Computed values

Task: estimate the transition-state theory on rev-vdW-DF2//r²SCAN+rVV10 result for bis(tert-butylimido)bis(dimethylamido)molybdenum adsorbed on a full inhibitor layer of (dimethylamino)trimethylsilane (bound by SiMe3(NMe2) → SiC5H14N* + ½ H2; 2.0 per nm²) on clean molybdenum (110) surface (1.54 nm² surface unit cell, gas-phase pressure of 10 Pa) (remark: not checked against measurements; the inhibitors move aside, over an unknown barrier; with estimated vibrations).
Answer: log10 θ<sub>mol</sub>,eq (fractional, non-reactive) at 250 °C -6.3

Q: What does transition-state theory on rev-vdW-DF2//r²SCAN+rVV10 give for bis(tert-butylimido)bis(dimethylamido)molybdenum adsorbed on a full inhibitor layer of trimethoxy(propyl)silane (bound by Si(nPr)(OMe)3 → SiC5H13O2* + CH3O*; 1.7 per nm²) on clean (100) surface of TiN (1.78 nm² surface unit cell, gas-phase pressure of 10 Pa) (remark: not checked against measurements; its electronic state is in doubt; with estimated vibrations)?
A: The log10 θ<sub>mol</sub>,eq (fractional, non-reactive) at 250 °C is -10.8.

Task: estimate the transition-state theory on rev-vdW-DF2//r²SCAN+rVV10 result for pentakis(dimethylamido)tantalum adsorbed on a full inhibitor layer of acetic acid (bound by AcOH → C2H3O2* + ½ H2; 7.6 per nm²) on clean ruthenium (0001) surface (1.57 nm² surface unit cell, gas-phase pressure of 10 Pa) (remark: not checked against measurements; with estimated vibrations).
Answer: log10 θ<sub>mol</sub>,eq (fractional, non-reactive) at 250 °C -11.5

Q: What does transition-state theory on optB88-vdW//r²SCAN+rVV10 give for 1-hexyne adsorbed on non-crystalline Al<sub>2</sub>O<sub>3</sub> with 7.2 surface OH groups per square nanometer (1.11 nm² surface unit cell, gas-phase pressure of 10 Pa) (remark: not checked against measurements; includes a surface proton's move; one patch of a glass that a learned potential made; the slab has a lower form)?
A: The log10 θ<sub>mol</sub>,eq (fractional, non-reactive) at 250 °C is -4.4.

Q: What does transition-state theory on HSE06-D3(BJ)//r²SCAN+rVV10 give for tetrakis(dimethylamido)hafnium adsorbed on a full inhibitor layer of acetic acid (bound by AcOH + NH2* → C2H3O2* + NH3; 4.3 per nm²) on amorphous Si3N4 with 4.3 NH2 and 4.3 NH per nm² (1.16 nm² cell, gas at 10 Pa) (remark: not checked against measurements; one patch of a glass that a learned potential made; the slab has a lower form; with estimated vibrations)?
A: The log10 θ<sub>mol</sub>,eq (fractional, non-reactive) at 250 °C is -8.1.

Task: estimate the transition-state theory on optB88-vdW//r²SCAN+rVV10 result for Hf(NO3)4 adsorbed on amorphous HfO2 with 6.7 OH per nm² (1.19 nm² cell, gas at 10 Pa) (remark: not checked against measurements; a lower, reacted state exists; one patch of a glass that a learned potential made).
Answer: log10 θ<sub>mol</sub>,eq (fractional, non-reactive) at 250 °C 0.0

Task: estimate the transition-state theory on r²SCAN+rVV10 result for MoCl5 adsorbed on a full inhibitor layer of phenylphosphonic acid (bound by PhPO3H2 + OH* → PC6H6O3* + H2O; 3.4 per nm²), less one molecule per cell, on non-crystalline SiO<sub>2</sub> with 4.1 surface OH groups per square nanometer (1.45 nm² surface unit cell, gas-phase pressure of 10 Pa) (remark: not checked against measurements; one patch of a glass that a learned potential made; the slab has a lower form; with estimated vibrations).
Answer: log10 θ<sub>mol</sub>,eq (fractional, non-reactive) at 400 °C -0.4

Q: What does transition-state theory on optB88-vdW//r²SCAN+rVV10 give for butanethiol adsorbed on non-crystalline Ta<sub>2</sub>O<sub>5</sub> with 4.7 surface OH groups per square nanometer (1.27 nm² surface unit cell, gas-phase pressure of 10 Pa) (remark: not checked against measurements; one patch of a glass that a learned potential made; the slab has a lower form)?
A: The log10 θ<sub>mol</sub>,eq (fractional, non-reactive) at 250 °C is -1.4.

Q: What does transition-state theory on r²SCAN+rVV10 give for tetrakis(dimethylamido)hafnium adsorbed on a full inhibitor layer of benzotriazole (bound by benzotriazole → C6H4N3* + ½ H2; 4.7 per nm²) on clean copper (111) surface (1.48 nm² surface unit cell, gas-phase pressure of 10 Pa) (remark: not checked against measurements; with estimated vibrations)?
A: The log10 θ<sub>mol</sub>,eq (fractional, non-reactive) at 250 °C is -9.4.

Task: estimate the transition-state theory on r²SCAN+rVV10 result for tetrakis(dimethylamido)hafnium adsorbed on a full inhibitor layer of trimethoxy(phenyl)silane (bound by SiPh(OMe)3 → SiC9H13O3* + ½ H2; 1.3 per nm²) on bare W(110) (1.48 nm² cell, gas at 10 Pa) (remark: not checked against measurements; with estimated vibrations).
Answer: log10 θ<sub>mol</sub>,eq (fractional, non-reactive) at 250 °C -5.6

Task: estimate the transition-state theory on ωB97M-V//r²SCAN+rVV10 result for bis(ethylcyclopentadienyl)ruthenium adsorbed on a full inhibitor layer of butanethiol (bound by BuSH + OH* → C4H9S* + H2O; 3.0 per nm²) on hydroxylated m-ZrO<sub>2</sub>(-111) with 4.5 bridging OH/nm² (1.33 nm² surface unit cell, gas-phase pressure of 10 Pa) (remark: not checked against measurements; with estimated vibrations).
Answer: log10 θ<sub>mol</sub>,eq (fractional, non-reactive) at 250 °C -4.9

Task: estimate the transition-state theory on HSE06-D3(BJ)//r²SCAN+rVV10 result for acetylacetone (enol) adsorbed on native oxide of molybdenum, modeled as amorphous MoO<sub>3</sub> with 4.1 OH per nm² (1.46 nm² surface unit cell, gas-phase pressure of 10 Pa) (remark: not checked against measurements; a structure isn't fully relaxed; one patch of a glass that a learned potential made).
Answer: log10 θ<sub>mol</sub>,eq (fractional, non-reactive) at 250 °C -9.0

Task: estimate the transition-state theory on rev-vdW-DF2//r²SCAN+rVV10 result for Si3H8 adsorbed on Si(100)-(2×1), with one H on each dimer atom (1.18 nm² cell, gas at 10 Pa) (remark: not checked against measurements).
Answer: log10 θ<sub>mol</sub>,eq (fractional, non-reactive) at 250 °C -9.2